Simulation summary

Crystal  Case  Functional  Remark  log10 proton hopping rate [s⁻¹], lowest-Ea jump to a neighboring O, charge +1, 100 °C  log10 proton hopping rate [s⁻¹], lowest-Ea jump to a neighboring O, charge +1, 250 °C  log10 proton hopping rate [s⁻¹], lowest-Ea jump to a neighboring O, charge +1, 400 °C
H interstitial in low-density amorphous InGaZnO4 (5.24 g/cm³)  mean over sites  r2SCAN + transition-state theory  a learned potential made the glass; not checked against measurements  4.4  6.8  8.2